transition-state theory on ωB97M-V//r2SCAN+rVV10 predicts that the reaction AsH3(g) → AsH2* + H* (dissociative adsorption) at the two atoms of one dimer (bare Ge and bare Ge) on otherwise H-terminated Si(001)-(2×1) (2.36 nm² slab cell) (remark: r2SCAN+rVV10 missed its lab check on barriers) has a log₁₀ of the rate of crossing the barrier from the gas, per free site, in s⁻¹, at p = 1 Torr and T = 400 °C of 1.5, a log₁₀ of the rate of crossing the barrier from the gas, per free site, in s⁻¹, at p = 1 Torr and T = 600 °C of 1.8, a log₁₀ of the rate of crossing the barrier from the gas, per free site, in s⁻¹, at p = 1 Torr and T = 800 °C of 2.0, a log₁₀ of the rate of crossing the barrier from the gas, per free site, in s⁻¹, at p = 1 Torr and T = 1000 °C of 2.1, a log10 k (s⁻¹) for barrier crossing from the adsorbed state, 400 °C of 6.1 and a log10 k (s⁻¹) for barrier crossing from the adsorbed state, 600 °C of 7.5.
transition-state theory on HSE06-D3(BJ)//r2SCAN+rVV10 gives the reaction O-Hf(NEt2)3* + NH3 → O-Hf(NH2)(NEt2)2* + HNEt2 (co-reactant's ligand exchange; following O-H* + Hf(NEt2)4 → O-Hf(NEt2)3* + HNEt2; the grafted Hf is bonded to one O and one OH of the surface) on OH-terminated α-cristobalite SiO2(101), 4.9 single SiOH/nm² (1.63 nm² slab cell) (remark: r2SCAN+rVV10 missed its lab check on barriers; a higher saddle may lie on the way; a lower path may exist) a log₁₀ of the rate of crossing the barrier from the gas, per free site, in s⁻¹, at p = 1 Torr and T = 100 °C of -3.6, a log₁₀ of the rate of crossing the barrier from the gas, per free site, in s⁻¹, at p = 1 Torr and T = 200 °C of -2.4, a log₁₀ of the rate of crossing the barrier from the gas, per free site, in s⁻¹, at p = 1 Torr and T = 300 °C of -1.6, a log₁₀ of the rate of crossing the barrier from the gas, per free site, in s⁻¹, at p = 1 Torr and T = 400 °C of -1.1, a log10 k (s⁻¹) for barrier crossing from the adsorbed state, 100 °C of -0.9 and a log10 k (s⁻¹) for barrier crossing from the adsorbed state, 200 °C of 1.9.
transition-state theory on r2SCAN+rVV10 predicts that the reaction NH3(g) → NH2* + H* (dissociative adsorption) at the two atoms of one dimer (bare Ge and bare Ge) on otherwise H-terminated Ge(001)-(2×1) (2.56 nm² slab cell) (remark: this method missed its lab check on barriers) has a log₁₀ of the rate of crossing the barrier from the gas, per free site, in s⁻¹, at p = 1 Torr and T = 300 °C of 2.1, a log₁₀ of the rate of crossing the barrier from the gas, per free site, in s⁻¹, at p = 1 Torr and T = 400 °C of 2.1, a log₁₀ of the rate of crossing the barrier from the gas, per free site, in s⁻¹, at p = 1 Torr and T = 500 °C of 2.2, a log10 k (s⁻¹) for barrier crossing from the adsorbed state, 300 °C of 3.0, a log10 k (s⁻¹) for barrier crossing from the adsorbed state, 400 °C of 4.4 and a log10 k (s⁻¹) for barrier crossing from the adsorbed state, 500 °C of 5.3.
transition-state theory on HSE06-D3(BJ)//r2SCAN+rVV10 gives the reaction H(g) + Cl* → HCl(g) (abstraction by a radical) at a surface Si atom on Cl-covered Si(001)-2×1, strained by −1.5% in its plane (2.29 nm² cell) (remark: r2SCAN+rVV10 missed its lab check on barriers) a log₁₀ of the rate of crossing the barrier from the gas, per free site, in s⁻¹, at p = 1 Torr and T = 400 °C of 3.3, a log₁₀ of the rate of crossing the barrier from the gas, per free site, in s⁻¹, at p = 1 Torr and T = 600 °C of 3.9, a log₁₀ of the rate of crossing the barrier from the gas, per free site, in s⁻¹, at p = 1 Torr and T = 800 °C of 4.3 and a log₁₀ of the rate of crossing the barrier from the gas, per free site, in s⁻¹, at p = 1 Torr and T = 1000 °C of 4.6.
transition-state theory on RPBE//r2SCAN+rVV10 gives the reaction SiH3Cl(g) → SiH3* + Cl* (dissociative adsorption) at two neighbouring top atoms (bare Si and bare Si) on 4H-SiC(0001) with all other sites capped by H (0.98 nm² slab cell) (remark: r2SCAN+rVV10 missed its lab check on barriers; a spin crossing wasn't calculated; its electronic state is in doubt) a log₁₀ of the rate of crossing the barrier from the gas, per free site, in s⁻¹, at p = 1 Torr and T = 1100 °C of 1.3, a log₁₀ of the rate of crossing the barrier from the gas, per free site, in s⁻¹, at p = 1 Torr and T = 1350 °C of 1.7 and a log₁₀ of the rate of crossing the barrier from the gas, per free site, in s⁻¹, at p = 1 Torr and T = 1600 °C of 2.0.
transition-state theory on ωB97M-V//r2SCAN+rVV10 predicts that the reaction Zn(CH3)2(g) → ZnCH3* + CH3* (dissociative adsorption; ZnCH3 goes to the As atom and CH3 to the Ga atom) at two bonded surface atoms (bare Ga and bare As) on unpassivated clean GaAs(110) surface (1.35 nm² slab cell) (remark: r2SCAN+rVV10 missed its lab check on barriers; a barrierless path may exist; a lower path may exist) has a log₁₀ of the rate of crossing the barrier from the gas, per free site, in s⁻¹, at p = 1 Torr and T = 400 °C of 4.6, a log₁₀ of the rate of crossing the barrier from the gas, per free site, in s⁻¹, at p = 1 Torr and T = 550 °C of 4.1 and a log₁₀ of the rate of crossing the barrier from the gas, per free site, in s⁻¹, at p = 1 Torr and T = 700 °C of 3.8.
transition-state theory on r2SCAN+rVV10 predicts that the etch step CH3Cl(g) → CH3 (on 1 Ni) + Cl (on 1 Ni) (CH3Cl breaking its C-Cl bond) on bare (100) facet of NiO (lateral cell area of 1.38 nm²) (remark: not checked against measurements; a structure isn't fully relaxed; its electronic state is in doubt; no Hubbard U) has a log10 of the rate per vacant site in s⁻¹ for barrier crossing from the gas phase, 1 Torr and 25 °C of -14.8, a log10 of the rate per vacant site in s⁻¹ for barrier crossing from the gas phase, 1 Torr and 250 °C of -6.8, a log10 of the rate per vacant site in s⁻¹ for barrier crossing from the gas phase, 1 Torr and 600 °C of -2.2, a log10 k (k in s⁻¹) at 25 °C, starting from the adsorbed state of -13.9, a log10 k (k in s⁻¹) at 250 °C, starting from the adsorbed state of -1.9 and a log10 k (k in s⁻¹) at 600 °C, starting from the adsorbed state of 4.7.
transition-state theory on rev-vdW-DF2//r2SCAN+rVV10 gives the reaction O-Hf(NEtMe)3* + H2O → O-Hf(NEtMe)2(OH)* + HNEtMe (co-reactant's ligand exchange; following O-H* + Hf(NEtMe)4 → O-Hf(NEtMe)3* + HNEtMe; the grafted Hf is bonded to two O and one OH of the surface) on hydroxylated m-HfO2(001) (7.6 bridging OH nm⁻²) (1.06 nm² slab cell) (remark: r2SCAN+rVV10 missed its lab check on barriers; a higher saddle may lie on the way; the barrier may be largely the molecule's release from another site) a log₁₀ of the rate of crossing the barrier from the gas, per free site, in s⁻¹, at p = 1 Torr and T = 100 °C of 1.0, a log₁₀ of the rate of crossing the barrier from the gas, per free site, in s⁻¹, at p = 1 Torr and T = 200 °C of 1.2, a log₁₀ of the rate of crossing the barrier from the gas, per free site, in s⁻¹, at p = 1 Torr and T = 300 °C of 1.3, a log₁₀ of the rate of crossing the barrier from the gas, per free site, in s⁻¹, at p = 1 Torr and T = 400 °C of 1.4, a log10 k (s⁻¹) for barrier crossing from the adsorbed state, 100 °C of 1.5 and a log10 k (s⁻¹) for barrier crossing from the adsorbed state, 200 °C of 3.9.
transition-state theory on RPBE//r2SCAN+rVV10 predicts that the reaction OH* + EtSH → SEt* + H2O (surface group's replacement) on OH-terminated anatase TiO2(001) with 4.7 terminal OH groups per nm² (1.28 nm² slab cell) (remark: not checked against measurements; the barrier may be largely the molecule's release from another site; the products lie above the transition state) has a log₁₀ of the rate of crossing the barrier from the gas, per free site, in s⁻¹, at p = 1 Torr and T = 100 °C of -16.6, a log₁₀ of the rate of crossing the barrier from the gas, per free site, in s⁻¹, at p = 1 Torr and T = 200 °C of -12.9, a log₁₀ of the rate of crossing the barrier from the gas, per free site, in s⁻¹, at p = 1 Torr and T = 300 °C of -10.5 and a log₁₀ of the rate of crossing the barrier from the gas, per free site, in s⁻¹, at p = 1 Torr and T = 400 °C of -8.7.
transition-state theory on ωB97M-V//r2SCAN+rVV10 predicts that the reaction H2O(g) → OH* + H* (dissociative adsorption; OH goes to the In atom and H to the P atom) at the two atoms of one dimer (bare In and bare P) on clean InP(001) with the (2×4) mixed-dimer reconstruction (2.77 nm² slab cell) (remark: r2SCAN+rVV10 missed its lab check on barriers) has a log₁₀ of the rate of crossing the barrier from the gas, per free site, in s⁻¹, at p = 1 Torr and T = 400 °C of -0.3, a log₁₀ of the rate of crossing the barrier from the gas, per free site, in s⁻¹, at p = 1 Torr and T = 550 °C of 0.3, a log₁₀ of the rate of crossing the barrier from the gas, per free site, in s⁻¹, at p = 1 Torr and T = 700 °C of 0.7, a log10 k (s⁻¹) for barrier crossing from the adsorbed state, 400 °C of 5.5, a log10 k (s⁻¹) for barrier crossing from the adsorbed state, 550 °C of 6.7 and a log10 k (s⁻¹) for barrier crossing from the adsorbed state, 700 °C of 7.6.
transition-state theory on HSE06-D3(BJ)//r2SCAN+rVV10 gives the reaction O-InMe2* + H2O → O-InMe(OH)* + CH4 (co-reactant's ligand exchange; following O-H* + InMe3 → O-InMe2* + CH4; the grafted In is bonded to one O and one OH of the surface) on hydroxylated bixbyite In2O3(111), with 3.4 bridging OH per nm² (1.78 nm² cell) (remark: r2SCAN+rVV10 missed its lab check on barriers; a higher saddle may lie on the way; the barrier may be largely the molecule's release from another site) a log₁₀ of the rate of crossing the barrier from the gas, per free site, in s⁻¹, at p = 1 Torr and T = 200 °C of -3.2, a log₁₀ of the rate of crossing the barrier from the gas, per free site, in s⁻¹, at p = 1 Torr and T = 300 °C of -2.2, a log₁₀ of the rate of crossing the barrier from the gas, per free site, in s⁻¹, at p = 1 Torr and T = 400 °C of -1.5, a log10 k (s⁻¹) for barrier crossing from the adsorbed state, 100 °C of -6.8, a log10 k (s⁻¹) for barrier crossing from the adsorbed state, 200 °C of -2.5 and a log10 k (s⁻¹) for barrier crossing from the adsorbed state, 300 °C of 0.3.
transition-state theory on HSE06-D3(BJ)//r2SCAN+rVV10 with a CCSD(T) cluster correction gives the etch step (*N)2(*NH)Si(OCH3) + HF(g) → (*N)2SiF(OCH3)···*NH2 (HF adding across the Si-N back bond (to *NH)) on (0001) face of beta-Si3N4 carrying 6.0 NH2 and 6.0 NH groups per square nanometer (periodic slab with a lateral area of 1.50 nm²) (remark: r2SCAN+rVV10 missed its lab check on barriers) a base-10 logarithm of the reaction rate in s⁻¹ per unoccupied site, starting from the gaseous reactant at 1 Torr and 250 °C of -7.0, a base-10 logarithm of the reaction rate in s⁻¹ per unoccupied site, starting from the gaseous reactant at 1 Torr and 600 °C of -3.3, a log₁₀ of the surface reaction rate constant k (s⁻¹) from the adsorbed state at 25 °C of -15.3, a log₁₀ of the surface reaction rate constant k (s⁻¹) from the adsorbed state at 250 °C of -3.4 and a log₁₀ of the surface reaction rate constant k (s⁻¹) from the adsorbed state at 600 °C of 2.9.